Calculations on hcp Ag ((0001) biaxial strain, ε = -2%) with PET-OMat-S (machine-learned potential) yield a min. optical phonon freq. at Γ (imag. as negative) of 57.50 1/cm.
Calculations on MgCdZnS₃ (space group P3m1) with DFT (PBEsol) yield a static dielectric constant of 8.5.
Calculations on cubic SrTiO₃ (under 4 GPa) with DFT-LDA (remark: doubtful) yield a directionally averaged hole effective mass (harmonic mean) of 1.143 m_e.
With DFT (PBEsol), we obtain for 15R-ZnS (space group R3m) a calculated minimum direct band gap of 2.113 eV. When ZnS (sphalerite, F-43m) is measured, the band gap is 3.6 eV.
With DFT (PBE), we obtain for MgCNi3 (space group Pm-3m) (at 3 GPa) a cell parameter a of 3.798 Å, a ρ of 6.435 g cm⁻³, an average nearest-neighbor distance of 2.057 Å, a shortest bond length from Ni to its first coordination sphere of 1.899 Å, a longest center-to-vertex distance in the Ni coordination polyhedron of 1.899 Å and a (V − V0)/V0 of -1.651 %. In the lab, MgCNi3 (cubic antiperovskite, Pm-3m) at ambient pressure shows a = 3.811 Å.
With PET-MAD-S 1.6 (machine-learned potential), we obtain for PtSn₄ (space group Ccce) (+3% [001] uniaxial strain, lateral dimensions fixed) a strain energy of 6.224 meV per atom and a uniaxial stress (tension positive) of 2.727 GPa.
Calculations on VMo₃S₆Se₂ (space group Pm) with r²SCAN+D3(BJ) yield a volume of 18.3 Å3/atom.
Calculations on HgBr (space group I4/mmm) with GW (G0W0@PBE) yield a calculated minimum direct band gap of 3.646 eV.